r2SCAN+rVV10 run on a-Al2O3 (7.2 OH/nm²), reaction O-H* + SiHCl3 → O-SiHCl2* + HCl, surface cell area 1.11 nm² (remark: this method missed its lab check on barriers; one patch of a glass that a learned potential made; other bonds change too; the slab has a lower form) finished: apparent activation energy relative to the separated reactants = -0.91 eV